Calculated properties

compound  symmetry  system  theory  remark  result  measured
orthorhombic tridymite (SiO2)  C2221  (110) surface, 4.4 Å film  DFT (PBE)  -  conduction band minimum below the vacuum level 2.9 eV  SiO2 (amorphous): electron affinity = 0.9 eV (300 K, approximate)
(11-20) MnVC<sub>2</sub> surface  P-6m2, No. 187  4.0 Å film  DFT (PBEsol)  doubtful  ⟨d<sub>NN</sub>⟩ 1.903 angstrom; slab thickness between the outermost nuclei 2.559 angstrom; shortest nearest-neighbor distance 1.842 angstrom  -
CrReO<sub>6</sub>  P2<sub>1</sub>/m, No. 11  -  r²SCAN+rVV10  doubtful: it includes the strain energy of another functional's geometry  formation energy per atom -1.5 eV atom⁻¹  -
(110) WP surface  I4<sub>1</sub>md, No. 109  5.7 Å film  DFT (PBEsol)  -  ⟨d<sub>NN</sub>⟩ 2.377 angstrom; slab thickness between the outermost nuclei 4.666 angstrom; shortest nearest-neighbor distance 2.275 angstrom  -
Si<sub>4</sub>CGe<sub>3</sub>  Amm2, No. 38  substitutional Sb impurity at the Ge site (site 2 of 2), 1 in 12  optB88-vdW  doubtful: it includes the strain energy of another functional's geometry  substitutional energy 0.8 eV  -
Ti2CoNiSi2  Pmn21  -  PET-OMat-S (machine-learned potential)  -  VRH shear modulus G 91.92 GPa; E<sub>VRH</sub> 233.5 GPa; polycrystalline Poisson's ratio ν (Hill average) 0.270  -
ZrTi3O8  Pm  F substituting for O (site 6 of 8), 6.25% F  DFT-LDA  -  length of lattice vector a 6.076 angstrom; b 3.789 angstrom; c 8.978 angstrom; doped-site bond distance d<sub>avg</sub>, averaged over the 2 nearest neighbours 1.929 angstrom; relative change in volume per atom 0.842 %  -
(0001) ilmenite-type MgTiO<sub>3</sub> surface  -  4.6 Å film  BLYP  -  ionization potential 4.8 eV  -
Pb<sub>3</sub>ZrTi<sub>2</sub>O<sub>9</sub>  Pm, No. 6  neutral vacancy on the Pb sublattice (6-fold site), 30-atom cell, from the pure elements  PET-OMAD-S+D3(BJ) (machine-learned potential)  -  defect formation energy 4.3 eV  -
In<sub>2</sub>Ga<sub>4</sub>ScAlO<sub>12</sub>  P1, No. 1  -  MACE-MPA-0 (machine-learned potential)  -  K<sub>0</sub> 130 GPa  -
CaSnF<sub>2</sub>I<sub>2</sub>  P4mm, No. 99  freestanding sheet, 1 layer  rev-vdW-DF2  -  calculated VBM–CBM gap 2.2 eV  -
SnGeSi<sub>14</sub>  P-42m, No. 111  substitutional Ga impurity at the Si site (site 5 of 5), 1 in 28  DFT (PBEsol)  -  substitutional energy 0.5 eV  -
Al<sub>12</sub>Sb<sub>3</sub>PAs<sub>8</sub>  Cm, No. 8  -  DFT (PBE)  -  V/N 25 Å³ per atom  -
SnGe<sub>2</sub>Te<sub>2</sub>Se  P1, No. 1  -  DFT (PBEsol)  -  formation energy per atom -0.2 eV atom⁻¹  -
ZnSiP2  P3m1  (11-20) surface, 7.5 Å film  DFT (PBE)  -  conduction band minimum below the vacuum level 4.7 eV  -
Sn<sub>2</sub>Si<sub>3</sub>  C2/m, No. 12  -  DFT (PBEsol)  -  electronic DOS in a window of about ±0.4 eV centered on the Fermi energy 0.144 states/eV per atom  -